DFT results

Compound	Space group	System	Method	Remark	Result
amorphous Si3N4 surface with 4.3 NH2 nm⁻² and 4.3 NH nm⁻²	-	reaction C2F3O2* + H2 → CF3COOH + H* at a full inhibitor layer of CF3COOH (bound by CF3COOH + NH2* → C2O2F3* + NH3; 3.4 per nm²), 1.16 nm² cell, gas at 10 Pa	transition-state theory on ωB97M-V//r2SCAN+rVV10	r2SCAN+rVV10 missed its lab check on layers' densities and losses; its edge-sharing tetrahedra may be unusually reactive; one patch of a glass that a learned potential made; the slab has a lower form	Arrhenius activation energy of the reaction from the adsorbed state (250 °C) 2.22 eV; log10 of the rate constant of the reaction from the adsorbed state in s⁻¹ (250 °C) -11.4; log10 of the reverse rate constant in s⁻¹ (250 °C) -4.0; Arrhenius activation energy of desorption of the gaseous product (250 °C) 0.75 eV; log10 of the rate constant of desorption of the gaseous product in s⁻¹ (250 °C) 9.8; log10 of the reaction probability per collision (250 °C) -23.6
in-layer Co interstitial defect in free-standing ML 2H-WSe2	-	-	HSE06 hybrid DFT	the same atoms are lower as another defect; such sites, shapes and spins missed their lab check	distance from the Co atom to its nearest neighbour, W (charge +1) 2.26 Å; Bader charge of the Co atom (charge +1) 0.10 e; net spin moment (charge 0) 1 μB; distance from the Co atom to its nearest neighbour, Se (charge 0) 2.24 Å; Bader charge of the Co atom (charge 0) -0.04 e; net spin moment (charge -1) 0.0 μB
amorphous InGaZnO4 with an amorphous Al2O3 overlayer	-	O atom (bonded to 3 Al at 1.74 to 1.90 Å; 2.5 Å from the defect's centre; 5.1 Å into the amorphous Al2O3 from the interface) at an O vacancy (charge 0; 5.1 Å into the amorphous Al2O3 from the interface) in a stack	PBEsol ΔSCF on HSE06 geometries	atoms' shifts narrowly missed their lab check; one small model of the interface	core-level O 1s binding-energy shift (relative to the same atom without the defect) 0.08 eV; initial-state part of the O 1s shift (relative to the same atom without the defect) 0.39 eV; final-state (screening) part of the O 1s shift (relative to the same atom without the defect) -0.31 eV
the gas-phase silylation HfCl4 + SiHCl3 → Hf(SiCl3)Cl3 + HCl	-	-	PW6B95-D3(BJ)//ωB97X-D3(BJ)	not checked against measurements	reaction enthalpy at 298 K 185.3 kJ/mol
c-silicon	-	In_Si–V_Si, net spin 1 μB at charge 0 and 2 μB at charge -1	HSE06 hybrid DFT	it has rearranged away from the named sites; the spin is unsure; such values missed their lab check	emission width at 0 K (electron capture at charge 0) 0.07 eV; emission width at 0 K (hole capture at charge -1) 0.06 eV
otherwise adsorbate-free Ge(001)-2×1 at +1.5% in-plane strain	-	reaction H* + H* → H2(g) (recombinative desorption) at neighbouring atoms of two dimers in one row (Ge-H and Ge-H), 2.64 nm² cell	RPBE//r2SCAN+rVV10	r2SCAN+rVV10 missed its lab check on barriers	activation barrier 1.35 eV; reverse barrier (from the adsorbed products) 0.83 eV
bare (100) face of TiN	-	MoCl5 adsorbed on a full inhibitor layer of trimethoxy(phenyl)silane (bound by SiPh(OMe)3 → SiC8H11O2* + CH3O*; 1.1 per nm²), less one molecule per cell,, 1.78 nm² cell	r2SCAN+rVV10	not checked against measurements	molecular adsorption energy (negative if bound) -7.14 eV
amorphous InGaZnO4 of low density (5.24 g/cm³)	-	Zn atom (bonded to 4 O; 3.36 Å from the defect) at an O vacancy holding one H (charge -1; as H on metal; the missing O was bonded to 1 In, 1 Ga and 1 Zn; nearest metals Zn at 1.5 Å, Ga at 1.9 Å, In at 2.2 Å, Zn at 2.7 Å and In at 3.1 Å)	LAK on r2SCAN geometries	such values missed their lab check; a learned potential made the glass; metals trap two of the electrons, and in HSE06 such forms are almost never as stable as charge +1; the sign means little, as η is near 1	quadrupole coupling C_Q of ⁶⁷Zn 17.6 MHz
Pd2Si2Y	I4/mmm, tetragonal	-	RPBE + Boltzmann transport	the same calculation in r2SCAN missed its lab check	electron mean free path at 295 K, as ρλ over the phonon-limited resistivity (along a) 6.70 nm; electron mean free path at 295 K, as ρλ over the phonon-limited resistivity (along c) 8.26 nm; current-weighted electron mean free path at 295 K (along a) 7.68 nm; current-weighted electron mean free path at 295 K (along c) 8.83 nm
an isolated pair of neutral H and Pb atoms	-	lowest electronic state found, spin-unrestricted	scalar-relativistic r2SCAN	-	expectation value of S² (1.3 Å apart) 0.75; expectation value of S² (1.4 Å apart) 0.75; expectation value of S² (1.5 Å apart) 0.75
gas-phase reaction Rh(EtCp)(chd) → Rh(cyclo[CH2CHCHCHCHCH]) + EtCpH	-	EtCpH: 1-ethylcyclopentadiene, chd: 1,3-cyclohexadiene	transition-state theory on r2SCAN-D4//PBE0-D3(BJ) with Lindemann falloff	the same calculation in ωB97M-V missed its lab check on main-group rates; the saddle lies below the separated products; a ground state's spin is unsure	log10 of the rate constant in s⁻¹ (300 °C, in 100 Pa of N2) -12.0
Ga dangling bond with two As and one O back-bond near the Al2O3/Ga-terminated GaAs(001) interface	-	0.8 Å into the GaAs from interface 1, the upper cation-terminated (001) face of GaAs against Al2O3, total charge -1, reaction: Ga-H + H in a bond of the channel → bare Ga + H2	HISS + transition-state theory with a kT/h prefactor	one path at one site in one model; the H2 is bound to the site; an end point may not be fully relaxed; the path dips below its start; not checked against measurements	log10 of the zero-point-corrected forward rate per second (at 125 °C) 0.2; log10 of the zero-point-corrected forward rate per second (at 400 °C) 5.7
wurtzite aluminum nitride	-	Mn_Al, with the pure elements as reservoirs	rev-vdW-DF2 with HSE06 band edges	not checked against measurements	formation energy with Fermi level in mid gap 3.66 eV; most stable charge with Fermi level in mid gap 0.00 e
amorphous HfO2 on amorphous InGa3Zn2O8	-	Ga atom (bonded to 4 O at 1.82 to 1.95 Å; 2.5 Å from the defect's centre; 5.1 Å into the amorphous InGa3Zn2O8 from the interface) at an O vacancy (charge +2; 4.1 Å into the amorphous InGa3Zn2O8 from the interface) in a stack	HSE06 ΔSCF	atoms' shifts narrowly missed their lab check; one small model of the interface; includes a wider rearrangement of the stack; atoms move off their sites	core-level Ga 2p binding-energy shift (relative to the same atom without the defect) 0.71 eV
decomposition of HCOOH* to HCOO* + H* on the (0001) surface of ruthenium precovered with ethylbenzene at 1.3 molecules per square nanometer	-	1.59 nm² cell, PhEt: ethylbenzene	rev-vdW-DF2	not checked against measurements	reaction energy (each species adsorbed separately) -1.24 eV
MoCp2 adsorbed on Si-terminated Mo3Si(110)	-	-	rev-vdW-DF2	-	net Bader charge on the adsorbate -0.47 e; work function change on adsorption (one adsorbate per 2.03 nm²) -0.70 eV; highest harmonic wavenumber of the adsorbate 3149 cm-1
YPt2B	P6222	r2SCAN structure	LAK + Boltzmann transport with a constant mean free path	the same calculation in r2SCAN missed its lab check; the mean Hall coefficient's sign depends on the scattering that is assumed	ordinary weak-field Hall coefficient at 295 K (negative if electron-like) (field along a) 8.96 ×10⁻¹⁰ m³/C; ordinary weak-field Hall coefficient at 295 K (negative if electron-like) (field along c) -6.43 ×10⁻¹⁰ m³/C; ordinary weak-field Hall coefficient at 295 K (negative if electron-like) (averaged over directions) 3.83 ×10⁻¹⁰ m³/C
N3Nb4	I4/mmm, tetragonal	diffusion of interstitial Cu	RPBE on r2SCAN geometries	not checked against measurements; a lower path may be missing	migration barrier (within the (001) plane) 3.53 eV; upper bound on the migration barrier (in all three dimensions) 4.91 eV; solution energy at the highest saddle (against bulk Cu) 6.43 eV
O-site N dopant in amorphous InGaZnO (In/Ga/Zn = 10/1/1)	-	at an O site originally bonded to In at 2.01 Å, In at 2.12 Å, In at 2.14 Å	HSE06 (relaxed in HSE06)	a learned potential made the glass; not checked against measurements, and a related check on crystals missed; the RPA puts such levels lower in energy; one site in one model	transition level below conduction band (+1/-1) 0.45 eV
gas-phase reaction BMe2(NiPr2) → BMe2(NHiPr) + propene	-	-	ωB97M-V//PBE0-D3(BJ)	not checked against measurements	reaction enthalpy at 298 K 49.8 kJ/mol; Gibbs energy of reaction at 298 K and 1 bar -10 kJ/mol; Gibbs energy of reaction at 500 K and 1 bar -51 kJ/mol; Gibbs energy of reaction at 700 K and 1 bar -90 kJ/mol
corundum (alumina)	-	Ir_Al, net spin 1 μB at charge -3 and 0 μB at charge -4	HSE06 hybrid DFT	one charge is never the lowest (negative U); an unsure charge correction; one vibration describes it poorly; such barriers missed their lab check, and real ones can be far lower	classical capture barrier from the configuration-coordinate curves (electron capture at charge -3) 0.02 eV; Marcus capture barrier (electron capture at charge -3) 0.01 eV
a-In-Ga-Zn-O (In:Ga:Zn = 2:1:1) containing an H_i defect	-	charge -1, with H bonded to In at 1.74 Å, and 2.52 Å from the nearest O	r2SCAN meta-GGA	a learned potential made the glass; this method's wavenumbers just missed their lab check	highest harmonic wavenumber of H 1704 cm-1; Bader charge of H -0.38 e
an O vacancy with added H near the interface of amorphous HfO2 on amorphous InGaZn4O7	-	0.9 Å into the amorphous InGaZn4O7 from interface 2	HSE06 hybrid DFT	one site in one model; a nearby site is lower; a lower state of another sort isn't counted; a lower structure may be missing; the passivant doesn't stay bonded at the defect; includes a wider rearrangement of the stack; not checked against measurements	passivation reaction energy (negative if exothermic) exchanging atoms with H2 molecules (Fermi level at mid-gap of amorphous InGaZn4O7) -2.83 eV
breaking of the silicon–silicon bond in SiH(GeH3)2-SiH3 (a molecular model of SiGe) by the HF2⁻ ion in water	-	3 further explicit waters, etchant at 1 mol/L, associative path	ωB97M-V/SMD//B3LYP-D4	this method missed its lab check; the change with temperature is unreliable	Gibbs energy barrier at 80 °C (largest rise from the reactants or any minimum reached first) 123.4 kJ/mol; log10 of the Eyring rate per bond in s⁻¹ (80 °C, 1 mol/L of etchant) -5.4
Si–N bond cleavage by aqueous HF2⁻ in the silicon nitride cluster model Si(NH2)3-NH2	-	3 further explicit waters, etchant at 1 mol/L, associative path	r2SCAN-D4/SMD//B3LYP-D4	this method missed its lab check	Gibbs energy of the reactant complex relative to the separated reactants (25 °C) 7.6 kJ/mol; Gibbs energy of the first transition state relative to the separated reactants (Si-F forms, 25 °C) 25.2 kJ/mol; Gibbs energy of the first intermediate relative to the separated reactants (adduct, 25 °C) -32.0 kJ/mol; Gibbs energy of the second intermediate relative to the separated reactants (adduct, 25 °C) -32.3 kJ/mol; Gibbs energy of the second transition state relative to the separated reactants (Si-N breaks, 25 °C) -6.5 kJ/mol; Gibbs energy of the product complex relative to the separated reactants (25 °C) -74.3 kJ/mol
free-standing ZrO2 slab (parent phase: tetragonal P42/nmc, orientation: (110), cation layers: 2)	-	indexed on a 3.6 × 3.6 × 5.2 Å cell, bare, held to its symmetry	LDA on r2SCAN+rVV10 geometries	not checked against measurements; keeps its phase only while its symmetry is held	surface energy (mean of both faces) 2.83 J/m²; energy relative to the bulk monoclinic (P21/c) phase 2394.4 meV per cation; magnitude of the difference between its faces' vacuum levels 0.00 eV
bare CoSi2(111), ending in a Si-Co-Si trilayer	-	N atom (in C8H21N2Si; bonded to H, C and Si) of reacted SiH2(NHtBu)2 (split into C8H21N2Si (on Co and Si) and H (on Co and Si)), coverage 0.91 per nm²	r2SCAN ΔSCF on r2SCAN+rVV10 geometries	not checked against measurements; other products may be lower	core-level N 1s binding-energy shift (relative to N bonded to H, C and Si in gaseous SiH2(NHtBu)2, after adding the adsorbate-free surface's work function) -0.47 eV; initial-state part of the N 1s shift (relative to N bonded to H, C and Si in gaseous SiH2(NHtBu)2, after adding the adsorbate-free surface's work function) 1.60 eV; final-state (screening) part of the N 1s shift (relative to N bonded to H, C and Si in gaseous SiH2(NHtBu)2, after adding the adsorbate-free surface's work function) -2.07 eV
rutile (100) TiO2/GeO2 SL	-	7 and 1 cation planes in turn, stress-free, space group P2/m, the ideal rutile cell's axes, single domain at 0 K and fixed strain	DFT-LDA	the same calculation in r2SCAN+rVV10 missed its lab check; undoped rutile TiO2 comes out much too soft	mean static permittivity 140; static permittivity normal to the layers 75.0; static permittivity along a 75.0; static permittivity along b 101; static permittivity along c 245
gaseous ScCl2(NCO)⁻	-	doublet, anion of: dichloro(isocyanato)scandium	ωB97X-D3(BJ)	-	Hirshfeld charge on the Sc atom 0.30 e; Hirshfeld charge on each Cl atom -0.39 e; Hirshfeld charge on the isocyanato ligand -0.51 e; Hirshfeld spin population on the Sc atom 0.94; Hirshfeld spin population on each Cl atom 0.02; Hirshfeld spin population on the isocyanato ligand 0.02
intermediate in the aqueous cleavage of the Si-C bond of Si(OH)3-CH2SiH3 (a cluster model of SiC or SiCO) by HF2⁻	-	6 further explicit waters, etchant at 1 mol/L, associative path; at this point: adduct	ωB97M-V/SMD//B3LYP-D4	-	Si-C Wiberg bond order (bond to the leaving group) 0.74; intrinsic atomic orbital charge on the central Si 1.81 e; intrinsic atomic orbital charge on the leaving C -1.11 e; Si-F Wiberg bond order (new bond) 0.44
B2LaRh3	P6/mmm, hexagonal	r2SCAN structure	PBEsol + Boltzmann transport with a constant mean free path	the same calculation in r2SCAN missed its lab check; so anisotropic that a polycrystal's value can lie far from the mean	apparent carrier density from the size of the mean Hall coefficient at 295 K 1.74 ×10²² cm⁻³; Hall mobility at 295 K per nm of mean free path 3.35 cm²/(V s)
gas-phase dissociative ionization e⁻ + TaCl4(dmae) → TaCl3(dmae) + Cl⁺ + 2 e⁻	-	dmae: 2-dimethylaminoethoxo	r2SCAN-D4//ωB97X-D3(BJ)	not checked against measurements	thermochemical threshold energy at 0 K 17.12 eV